First-principles data

1. [Sc(C2HO4)(H2O)5]²⁺(aq), distorted pentagonal bipyramidal, singlet, ligand bound by 2 carboxyl O, protonated at carboxyl O; ligand, in any protonation state: oxalate: B3LYP-D4/C-PCM with no outer waters shortest bond length from Sc to the ligand's carboxyl O 2.128 Å, longest bond length from Sc to the ligand's carboxyl O 2.261 Å, shortest bond length from Sc to water 2.154 Å, longest bond length from Sc to water 2.224 Å